Computed values

## CuCl(110), reaction Cu* + Cl* + Hacnac(g) → Cu(acnac)* + HCl(g) (acnac = 4-iminopent-2-en-2-olate) at a top Cu atom (originally bonded to 3 Cl), 1.60 nm² cell
HSE06-D3(BJ)//r2SCAN+rVV10 results
remark: not checked against measurements; the whole slab distorted, so it may not be the real surface
reaction energy of ligand uptake: 0.64 eV

## P42/nmc tetragonal HfO2, Y on 12.5% of cation sites, compensating O vacancies on 3.12% of O sites, -2% biaxial strain relative to the polar phase's (001) plane, lowest-energy orientation for this phase, one Hf28Y4O62 SQS cell
PBEsol results
remark: not checked against measurements; the tetragonal cell is distorted, and is tetragonal only on average
pseudocubic short-axis length: 4.954 Å
pseudocubic lattice parameter bpc, with apc ≤ bpc ≤ cpc: 5.134 Å
maximum pseudocubic lattice parameter: 5.163 Å

## AlH(CH3)2* → Al(CH3)2* + H* reaction on dmap-precovered (2.4 dmap/nm²) NiAl(110) with Al/Ni termination, 1.64 nm² cell, dmap: 1-dimethylamino-2-propoxide
harmonic transition-state theory on optB88-vdW//rev-vdW-DF2 results
remark: the same calculation in rev-vdW-DF2 missed its lab check on clean surfaces' barriers; the layer rearranges into a higher form than its reference, and a lower one may exist; the layer rearranges into a lower form than its reference; the layer has a lower arrangement that the search missed; only an estimate, as no saddle converged
lg(k_rev/s⁻¹) at 300 °C, site-normalised, unit coverages: 12.4

## HfO2 (polar orthorhombic, No. 29) doped with Si and Ti on 3.12% and 3.12% of the cation sites respectively, 0 GPa, one Hf30SiTiO64 quasirandom supercell, lowest of the unconstrained ferroelectric switching paths found, 32 formula units
LDA results
remark: not checked against measurements
ferroelectric switching barrier: 38.4 meV per formula unit